Calculated properties

InGaAl3Sb5 in Imm2 by GGA-PBEsol (remark: doubtful) => mean electronic relative permittivity 14.18, long-wavelength refractive index (mean over directions) 3.766
In$_2$AlGaB$_2$N$_6$ in #1 by DFT-LDA => computed smallest direct gap 2.118 eV
YBiV$_2$O$_8$ in #119 by r²SCAN+D3(BJ)-ATM => lowest optical phonon at the zone centre (negative if imaginary) 75.81 cm⁻¹, mean electronic relative permittivity 4.672, long-wavelength refractive index (mean over directions) 2.162, birefringence (extraordinary less ordinary index) 0.251
Fe$_6$Ga$_2$C in #123 by HSE12s (remark: doubtful) => volume 13 Å³ per atom
Ti$_4$Pt$_4$PbSi$_3$ in #121 by PET-OMAD-S (machine-learned potential) => shear modulus (Hill average) 68.69 GPa, Young's modulus (Hill average) 180.6 GPa, elastic constant C11 228.6 GPa, elastic constant C12 126.9 GPa, elastic constant C13 129.2 GPa, elastic constant C33 232.7 GPa
MgS$_2$ in #205, biaxially strained by +2% in the (001) plane by r²SCAN => volume 19 Å³ per atom
Cs₂PtCl₂Br₂ in Pmm2, no. 25 by TM => computed smallest direct gap 1.949 eV
K$_2$MgH$_3$F in #71, biaxially strained by +2% in the (001) plane by r²SCAN => volume 16 Å³ per atom